r²SCAN+rVV10 predicts that ordered Sb₂Se₂.₂₅S₀.₇₅ in P-1 has an average net Bader charge per Sb atom of 1.08 e, an average net Bader charge per Se atom of -0.67 e and an average net Bader charge per S atom of -0.86 e.

r2SCAN gives SrCd3Ti4O12 in Im-3 an average net Bader charge per Sr atom of 1.62 e, an average net Bader charge per Cd atom of 1.35 e, an average net Bader charge per Ti atom of 2.35 e and an average net Bader charge per O atom of -1.26 e.

r2SCAN gives Rb in I4₁/amd an average net Bader charge per Rb atom of 0.00 e.

r2SCAN predicts that Y₅Cu₂Al in I4/mcm has an average net Bader charge per Y atom of 1.28 e, an average net Bader charge per Cu atom of -1.91 e and an average net Bader charge per Al atom of -2.49 e.

r²SCAN+rVV10 predicts that Cs₂PbCuCl₅ in Cmc2₁ has an average net Bader charge per Cs atom of 0.86 e, an average net Bader charge per Pb atom of 1.29 e, an average net Bader charge per Cu atom of 0.60 e and an average net Bader charge per Cl atom of -0.72 e.

r2SCAN predicts that Na₂AgNpSe₄ in P2/m has an average net Bader charge per Na atom of 0.86 e, an average net Bader charge per Ag atom of 0.45 e, an average net Bader charge per Np atom of 1.91 e and an average net Bader charge per Se atom of -1.02 e.

r2SCAN predicts that Cr₂GeVS₆ in R3 has an average net Bader charge per Cr atom of 1.41 e, an average net Bader charge per Ge atom of 1.35 e, an average net Bader charge per V atom of 1.43 e and an average net Bader charge per S atom of -0.93 e.

r²SCAN+rVV10 gives Sr₃Y₃MgS₈ in R-3m an average net Bader charge per Sr atom of 1.48 e, an average net Bader charge per Y atom of 1.97 e, an average net Bader charge per Mg atom of 1.71 e and an average net Bader charge per S atom of -1.51 e.

r2SCAN gives Na₃SbS₃ in P2₁3 an average net Bader charge per Na atom of 0.86 e, an average net Bader charge per Sb atom of 1.11 e and an average net Bader charge per S atom of -1.23 e.

r2SCAN predicts that ZrTaMnFe in F-43m has an average net Bader charge per Zr atom of 1.36 e, an average net Bader charge per Ta atom of 0.56 e, an average net Bader charge per Mn atom of -0.86 e and an average net Bader charge per Fe atom of -1.06 e.

r2SCAN gives Ti₄MnPt₅ in Pmmm an average net Bader charge per Ti atom of 1.43 e, an average net Bader charge per Mn atom of 0.83 e and an average net Bader charge per Pt atom of -1.31 e.

r²SCAN+rVV10 predicts that SiOCl₂ in P-1 has an average net Bader charge per Si atom of 3.22 e, an average net Bader charge per O atom of -1.68 e and an average net Bader charge per Cl atom of -0.77 e.